DFT results

Within DFT (r2SCAN), tetragonal Nb₂RuSi₂ (space group P4/mbm, #127) is found to have a fraction of incident sunlight absorbed by an opaque specimen of 46 %, a visible light transmittance of a 10 nm film of 16 %, a bandwidth of hyperbolic dispersion of 0.00 eV and a mean imaginary dielectric constant ε₂ due to interband transitions at wavelengths of 800 to 2500 nm of 31.